| compound | symmetry | system | theory | result |
|---|---|---|---|---|
| SrPd2Si2 | - | (100) surface slab, around 8 Å in thickness | DFT (LDA) | DOS near EF (about ±0.2 eV) 0.607 states/eV per atom |
| PdAg4Sn | - | (100) film, about 9 Å thick (on the ordered crystal's own axes), with Ni for the outermost Ag | hybrid DFT (HSE06) | DOS near EF (about ±0.2 eV) 0.385 states/eV per atom |
| RuRh4Pt4 | - | (100) film, about 8 Å thick (on the ordered crystal's own axes), with Co for the outermost Pt | DFT (r2SCAN) | DOS near EF (about ±0.2 eV) 1.210 states/eV per atom; spin polarization near the Fermi level 4.21 %; largest atomic spin magnetic moment 2.307 Bohr magnetons |
| cubic TiFeCuAl | F-43m | - | DFT (r2SCAN) | DOS near EF (about ±0.2 eV) 0.739 states/eV per atom; avg. Fermi velocity vF 3.411 10⁵ m/s |